Computed values

formula, case, theory, remark, excess energy per unit surface area vs. the bulk and free H2 molecules [J/m²]
wurtzite Si0.5Ge0.5(11-20) slab, "7.8 Å film, hydrogen-capped", DFT-LDA, doubtful: it includes the strain energy of another functional's geometry, 0.205